Calculated properties

O dangling bond (backed by one Si) near the interface of SiO2 on the polar faces of 4H-SiC, 3.3 Å into the amorphous SiO2 from interface 1, the Si face, (0001), of 4H-SiC against SiO2, total charge +1, reaction: among the atoms of O-H + H on an anion, a step that breaks Si-C, O-H and O-H and forms C-H and O-H / HSE06 hybrid DFT (remark: one path at one site in one model; an end point may not be fully relaxed; this method missed its lab check) / initial-state energy vs. neutral dangling bond plus gaseous H<sub>2</sub> plus a hole at E<sub>V</sub> of 4H-SiC -4.48 eV / energy of final state w.r.t. neutral dangling bond + gas-phase H<sub>2</sub> + hole at the valence band top of 4H-SiC -5.42 eV
non-crystalline In-Zn oxide of metal composition In:Zn = 5:1, In atom (with a share of the trapped electrons; neighbours O at 2.07, 2.26 and 2.28 Å; nearest metal In at 2.93 Å; 2.61 Å from the defect) at interstitial H (charge -1; as a hydroxyl; nearest metals In at 2.6 Å, In at 2.6 Å, In at 2.7 Å, Zn at 2.9 Å and In at 2.9 Å) / r2SCAN meta-GGA (remark: not checked against measurements; a learned potential made the glass; it may ionize in a larger cell; metals trap two of the electrons, and in HSE06 such forms are almost never as stable as charge +1; includes a lasting rearrangement of the glass; without the cell's charged background, about 0.2 eV higher per unit of positive charge; with the core hole its sign may differ) / initial-state ΔBE(In 1s) vs. the In mean in the defect-free film 0.54 eV / initial-state contribution to the In 1s binding energy shift, referenced to the same atom with no defect present 0.52 eV
zirconium diboride in P6/mmm, no. 191, Li diffusion by exchange with a vacancy, substitutional on the Zr site, paired with V_Zr / PBEsol on r²SCAN geometries (remark: the same calculation in r2SCAN missed its lab check; may not be converged with the cell's size; a lower, disordered structure isn't counted) / Q at fixed vacancy concentration 5.06 eV
gas-phase dissociative electron attachment e⁻ + In(OH)(Me-amd)2 → In(OH)(Me-amd)⁻ + Me-amd, Me-amd: N,N'-dimethylacetamidinato / ωB97M-V//ωB97X-D3(BJ) (remark: not checked against measurements) / 0 K thermochemical limit for the reaction 1.53 eV
hydroxylated m-HfO<sub>2</sub>(001) at a bridging OH coverage of 7.6 nm⁻², Hf atom (in ClHf; bonded to Cl, and to 4 O of the surface) of the adsorbed product of the step O-H* + (O)2HfCl2* → (O)3HfCl* + HCl (earlier: HfCl4 binds at O-H and loses Cl as HCl, then the grafted group loses Cl as HCl to another O-H), θ = 0.95 nm⁻² / PBEsol ΔSCF on r²SCAN+rVV10 geometries (remark: its lab check passed, but had no case like this; its calibration, in a metal, may not carry over; the product may have lower forms; less sure for a transition metal in a compound) / Hf 4f7/2 BE (vs. E<sub>vac</sub> of the adsorbate-free surface, one-point calibration to experiment) 20.71 eV
dissociation step *CH<sub>2</sub>OH → *CH<sub>2</sub> + *OH on the (100) facet of Rh / harmonic transition-state theory on rev-vdW-DF2 (remark: this method missed its lab check on barriers) / log10 k<sub>f</sub>(200 °C) in s⁻¹ 7.4 / log10 k<sub>f</sub>(300 °C) in s⁻¹ 8.3 / log10 k<sub>f</sub>(400 °C) in s⁻¹ 9.0 / log10 of the reverse rate constant in s⁻¹ at 300 °C, per site at unit coverages 2.2
α-Al2O3 in R-3c, C on Al's site next to La on Al's site, charge -2, C1 symmetry, atom: the defect's C, with 2 O, 1 Al and 1 La as neighbours / r2SCAN meta-GGA / highest single-atom vibrational wavenumber with all other atoms frozen 858 cm⁻¹ / second-highest vibrational wavenumber from the single-atom partial Hessian (all other atoms frozen) 756 cm⁻¹ / lowest vibrational wavenumber from the single-atom partial Hessian (all other atoms frozen) 566 cm⁻¹
Si<sub>4</sub>O<sub>5</sub>N<sub>2</sub> (amorphous), reaction Si-O + HBr → Si-Br + H-O of one molecule with one Si-O bond, transition state for one representative 1.64 Å bond, attacked Si coordinated to 3 O and 1 N, leaving O coordinated to 2 Si at 117° to that bond / r²SCAN+rVV10 (remark: a learned potential made the glass) / net atomic charge on the attacked Si (Bader) 3.18 e / Bader charge on the leaving O atom -1.57 e / Bader charge q of the Br from the incoming molecule -0.58 e / Bader charge on the transferred H atom 0.59 e
amorphous In-Ga-Zn oxide (In:Ga:Zn = 3:2:1), O atom (bonded to 1 In and 2 Ga at 1.87 to 2.16 Å), defect-free, quenched sample 3 / r2SCAN meta-GGA (remark: such values missed their lab check; a learned potential made the glass) / nuclear quadrupole coupling constant C_Q of ¹⁷O 5.36 MHz / quadrupole asymmetry parameter η 0.44
pentatungsten trisilicide in I4/mcm, no. 140, W<sub>5</sub>Si<sub>3</sub> prototype, [001] tensile loading, all other stresses zero / r2SCAN meta-GGA (remark: past the first instability in r2SCAN) / shortest W–W bond length at peak stress among bonds present in the unstrained crystal 2.67 Å / longest W–W bond length at peak stress (bonds as defined in the unstrained crystal) 3.63 Å / shortest Si–Si bond length at peak stress among bonds present in the unstrained crystal 3.39 Å / longest Si–Si bond length at peak stress (bonds as defined in the unstrained crystal) 3.39 Å / minimum W–Si distance at maximum stress among atoms that are neighbors in the unstrained crystal 2.35 Å / maximum W–Si bond length at peak stress (bonds as defined in the unstrained crystal) 3.65 Å
non-crystalline In-Ga oxide of metal composition In:Ga = 1:1, O atom (bonded to 2 In and 1 Ga; 3.83 Å from the defect) at an O vacancy (charge +2; the missing O was bonded to 1 In and 2 Ga; nearest metals In at 2.2 Å, Ga at 2.4 Å, Ga at 2.8 Å, In at 2.9 Å and In at 3.4 Å) / r2SCAN meta-GGA (remark: such values missed their lab check; a learned potential made the glass; includes a lasting rearrangement of the glass) / nuclear quadrupole coupling constant C_Q of ¹⁷O 4.96 MHz / quadrupole asymmetry parameter η 0.06
reaction Ru(C2H5)Cp(CO)2* → Ru(C2H5)(CO)2* + (Cp)* on Ru(0001) precovered with 3.1 C2H5 per nm², in-plane cell area 1.59 nm² / rev-vdW-DF2 (remark: this method missed its lab check on clean surfaces' barriers; the barrier may be too high, as the path starts above the reactants' lowest state; the path may rise further; only an estimate, as no saddle converged) / barrier height from the adsorbed reactant to the transition state 0.78 eV
the reaction cyclo[CH2CH2CH2CH2CH]* → cyclo[CH2CH2CH2CHCH]* + H* on Al/Ru-terminated RuAl(110) / r²SCAN+rVV10//rev-vdW-DF2 (remark: not checked against measurements; the slab's lower magnetic state isn't used) / surface reaction energy ΔE, each adsorbate in its own cell -0.46 eV
•C(C)_3 defect near the interface of SiO<sub>2</sub> on diamond(111), 0.9 Å into the diamond from interface 1 / HSE06 hybrid DFT (remark: one site in one model; this method failed its lab check on Si and SiC) / effective electron correlation energy, U_eff, of the defect in charge state 0 3.20 eV
(101) surface of α-cristobalite SiO<sub>2</sub> with a single-silanol density of 4.9 nm⁻², N atom (in F4H3N2W; bonded to H, N and W; donating an H bond to O) of the adsorbed product of the step O-WF5* + N2H4 → O-WF4(NHNH2)* + HF (earlier: WF6 binds at O-H and loses F as HF), θ = 0.61 nm⁻² / PBEsol ΔSCF on r²SCAN+rVV10 geometries (remark: not checked against measurements; the product may have lower forms) / ΔE<sub>B</sub>(N 1s) relative to N coordinated by 2 H and one N in N<sub>2</sub>H<sub>4</sub> gas -0.44 eV
hydroxylated (001) surface of monoclinic ZrO<sub>2</sub> with 7.5 bridging OH groups per nm², band of the bend of OH bonded to two Zr (the 3rd highest in wavenumber of 3 such; 2 modes per cell) at the reacting site before the step O-H* + HfCl4 → O-HfCl3* + HCl, in-plane cell area of 1.1 nm² / r²SCAN+rVV10 (remark: less sure, as it couples to atoms that were held) / share of the assigned vibration in the band 78 %
Ir(hfac)(CO)2 adsorbed on Ir(211) precovered with 5.5 CH3 per nm², 1.82 nm² cell, hfac: hexafluoroacetylacetonate / rev-vdW-DF2 / shortest Ir_ads–Ir_surf distance 2.65 Å / d(C_ads–Ir_surf), shortest 1.97 Å / d(O_ads–Ir_surf), shortest 2.04 Å / longest intra-adsorbate Ir-C bond length 2.15 Å / longest intra-adsorbate C-O bond length 1.34 Å / d<sub>max</sub>(C-C) within the adsorbate 1.56 Å
Si(111) with a full top-site F termination (one F per top Si atom) after adsorbing 3.5 F per nm², removal of one surface atom as SiF4(g), surface area of 1.15 nm² per cell / RPBE//r²SCAN+rVV10 (remark: not checked against measurements; a rebuilt layer, which a real surface needn't reach; an upper bound) / energy of removal at the most favourable site found, using surface ligands where any are needed 1.16 eV
gas-phase H<sub>2</sub>O activation by CoCl<sub>2</sub> through oxidative addition to yield CoH(OH)Cl<sub>2</sub> / transition-state theory with Eckart tunneling on PBE0-D3(BJ)//ωB97X-D3(BJ) (remark: the same calculation in ωB97M-V missed its lab check on rates; needs a change of spin, so may be far slower; may be far slower at low pressure; a path in another spin may be far faster) / decadic logarithm of the limiting high-pressure rate coefficient k<sub>∞</sub> (cm³ molecule⁻¹ s⁻¹) for reaction on the doublet surface at 100 °C -49.2 / decadic logarithm of the limiting high-pressure rate coefficient k<sub>∞</sub> (cm³ molecule⁻¹ s⁻¹) for reaction on the doublet surface at 200 °C -41.4 / decadic logarithm of the limiting high-pressure rate coefficient k<sub>∞</sub> (cm³ molecule⁻¹ s⁻¹) for reaction on the doublet surface at 300 °C -36.3 / decadic logarithm of the limiting high-pressure rate coefficient k<sub>∞</sub> (cm³ molecule⁻¹ s⁻¹) for reaction on the doublet surface at 400 °C -32.6
2-atom Re cluster on single-layer hexagonal BN, not reacted with the substrate / rev-vdW-DF2 (remark: the same calculation in r2SCAN+rVV10 missed its lab check; the flat form may be barely stable, or a saddle) / energy of the heaped or upright form relative to the flat-lying form -0.32 eV
GaMe3 adsorbed on GaN(0001), with three Cl for every four top Ga atoms, intact molecule, surface coverage 0.95 nm^-2 / RPBE-D3//r²SCAN+rVV10 (remark: not checked against measurements; partly dissociated, with a bond stretched by over 18%; the slab has an unscreened polarization field; at best metastable, as a reacted form is lower in r2SCAN+rVV10; a bond of the surface opens) / E<sub>ad</sub> (negative values indicate attraction to the surface) -0.52 eV
the gas-phase abstraction Ni(Me-amd)2 + H → Ni(CH3NC(CH3)NCH2)(Me-amd) + H2, Me-amd: N,N'-dimethylacetamidinate / ωB97X-D3(BJ) (remark: spin-contaminated) / ΔS‡(298 K, 1 bar) relative to separated reactants on the doublet surface -108.9 J/(mol K) / ΔE<sub>ZPE</sub> (doublet TS minus separated reactants) 4.3 kJ mol⁻¹
cubic yttria, Hf<sub>Y</sub> defect, Y site surrounded by 6 O atoms averaging 2.28 Å away, m<sub>tot</sub>(q = +1) = 0 μB, m<sub>tot</sub>(q = 0) = 1 μB, q = +1 not in its ground-state configuration / DD-r²SCAN (remark: the host also self-traps holes; such values missed their lab check) / vertical emission energy for radiative hole capture at charge state 0 4.50 eV
zincite (zinc(II) oxide), Br<sub>O</sub> defect, defects of charge +1 at 1 × 10²⁰ cm⁻³, no scattering by free electrons or holes / PBEsol (partly with r²SCAN force constants) + T-matrix and Boltzmann transport (remark: the same calculation in r2SCAN missed its lab check on dopants that give free carriers) / mean rate of pure mass-difference scattering of phonons by defects at 1.5 THz 1.1 ns⁻¹ / mean rate of pure mass-difference scattering of phonons by defects at 2 THz 4.7 ns⁻¹ / mean rate of pure mass-difference scattering of phonons by defects at 3 THz 15 ns⁻¹ / mean rate of pure mass-difference scattering of phonons by defects at 4 THz 8.4 ns⁻¹
amorphous In-Ga-Zn oxide (In:Ga:Zn = 1:1:4), Zn atom (bonded to 4 O; 3.31 Å from the defect) at an O vacancy with one H 3.4 Å away (charge -1; as H on metal; the missing O was bonded to 1 Ga and 2 Zn; the metals nearest to the vacant site are Zn at 1.6 Å, Zn at 1.7 Å, Zn at 2.1 Å, Zn at 2.2 Å and Zn at 3.3 Å) / r2SCAN meta-GGA (remark: not checked against measurements; a learned potential made the glass; it may ionize in a larger cell; metals trap two of the electrons, and in HSE06 such forms are almost never as stable as charge +1; includes a lasting rearrangement of the glass; without the cell's charged background, about 0.2 eV higher per unit of positive charge; with the core hole its sign may differ) / initial-state ΔBE(Zn 1s) vs. the Zn mean in the defect-free film -0.01 eV / initial-state contribution to the Zn 1s binding energy shift, referenced to the same atom with no defect present -0.22 eV
tungsten in Pm-3n, no. 223, Br<sub>i</sub> defect, most favorable site, Br 5-fold coordinated to W, μ_Br referenced to HBr consumed and H<sub>2</sub> formed / r2SCAN meta-GGA (remark: not checked against measurements) / heat of solution without zero-point correction 9.75 eV / ZPE-corrected solution energy 9.77 eV
ordered Mg<sub>0.75</sub>Cd<sub>0.25</sub>Te in P-43m, no. 215, N<sub>i</sub> defect, atomically ordered alloy / r²SCAN+rVV10 / Q<sub>Bader</sub>(N), q = +1 -1.43 e / Q<sub>Bader</sub>(N), q = 0 -1.46 e / Q<sub>Bader</sub>(N), q = -1 -1.92 e / Q<sub>Bader</sub>(N), q = -3 -2.11 e
C in Fd-3m, Mg on C's site next to interstitial C, in its lowest form at each charge / HSE06 hybrid DFT / relaxation volume for q = -2, E<sub>F</sub> at the VBM 19.5 Å^3 / V<sub>rel</sub> (q = -2, E<sub>F</sub> = CBM) 17.8 Å^3 / lowest (most negative or least positive) strain derivative of the formation energy among defect orientations, (001) biaxial tension, charge state -2, Fermi level at the valence band maximum -1243 meV/% / largest (most positive) strain derivative of the formation energy among defect orientations, (001) biaxial tension, charge state -2, Fermi level at the valence band maximum -537 meV/% / strain sensitivity of the defect formation energy under [110] uniaxial tensile stress, signed minimum over orientations (q = -2, Fermi level at VBM) -671 meV/% / maximum strain derivative of the defect formation energy over orientations, uniaxial tension along [110], charge state -2, Fermi level at the VBM -214 meV/%
gas-phase ligand exchange between HfH<sub>2</sub>F<sub>2</sub> and AlH<sub>3</sub> to form HfH<sub>3</sub>F and AlH<sub>2</sub>F / collision-limit rate theory on CCSD(T)//ωB97X-D3(BJ) (remark: not checked against measurements; no saddle was found, and the real rate may be far lower; the pair may be trapped as a complex) / base-10 logarithm of an upper limit to the limiting high-pressure rate constant k<sub>∞</sub> in cm³ molecule⁻¹ s⁻¹ at 100 °C -16.7 / base-10 logarithm of an upper limit to the limiting high-pressure rate constant k<sub>∞</sub> in cm³ molecule⁻¹ s⁻¹ at 200 °C -15.0 / base-10 logarithm of an upper limit to the limiting high-pressure rate constant k<sub>∞</sub> in cm³ molecule⁻¹ s⁻¹ at 300 °C -13.9 / base-10 logarithm of an upper limit to the limiting high-pressure rate constant k<sub>∞</sub> in cm³ molecule⁻¹ s⁻¹ at 400 °C -13.1
HF adsorbed on Al/Cu-terminated θ-CuAl<sub>2</sub>(101) / optB88-vdW//rev-vdW-DF2 (remark: the same calculation in rev-vdW-DF2 missed its lab check on binding energies) / adsorption free energy in the harmonic approximation at 200 °C and 10 Pa 0.67 eV / adsorption free energy in the harmonic approximation at 300 °C and 10 Pa 0.87 eV / adsorption free energy in the harmonic approximation at 400 °C and 10 Pa 1.06 eV
V_N carrying 2 extra H atoms near the Si<sub>3</sub>N<sub>4</sub> interface with the polar faces of GaN, at a depth of 1.4 Å in GaN, measured from interface 1 between its Ga face (0001) and Si<sub>3</sub>N<sub>4</sub> / HSE06 hybrid DFT (remark: one site in one model; a lower state of another sort isn't counted; its depth differs with its charge; not checked against measurements) / binding energy (positive if bound) relative to 2 separate atoms of interstitial H 4.9 Å into the GaN (Fermi level at the CBM of GaN) 3.04 eV
non-crystalline Ga-Zn oxide of metal composition Ga:Zn = 1:1, Zn atom (neighbours O at 1.91, 1.94, 1.98 and 2.14 Å; nearest metal Ga at 2.76 Å; 2.2 Å from the defect) at interstitial H (charge +1; as a hydroxyl; nearest metals Zn at 2.2 Å, Zn at 2.5 Å, Ga at 2.7 Å, Zn at 2.7 Å and Ga at 2.8 Å) / r2SCAN meta-GGA (remark: not checked against measurements; a learned potential made the glass; includes a lasting rearrangement of the glass; without the cell's charged background, about 0.2 eV higher per unit of positive charge; with the core hole its sign may differ) / initial-state ΔBE(Zn 1s) vs. the Zn mean in the defect-free film 0.23 eV / initial-state contribution to the Zn 1s binding energy shift, referenced to the same atom with no defect present -0.46 eV